Simulation summary

- Y$_2$SbTe (space group P4/mmm), (110) face, 15.3 Å thick film: r2SCAN+SOC (remark: doubtful: it includes the strain energy of another functional's geometry) surface energy 0.51 J/m2
- MgZn$_3$C$_4$N$_8$ (space group R$\bar{3}$m): GGA-PBEsol hole mass (harmonic mean over directions) 0.669 m_e, shear modulus (Hill average) 30.73 GPa, Young's modulus (Hill average) 84.79 GPa, elastic constant C11 153.0 GPa, elastic constant C12 64.57 GPa, elastic constant C13 79.38 GPa
- ZrIn3, (100) film, about 11 Å thick: WC work function 4.23 eV
- Ta$_2$NbAl$_2$, thin film exposing the (100) face, roughly 14 angstroms thick, using the ordered phase's crystallographic axes: GGA-PBEsol calculated band gap 0.00 eV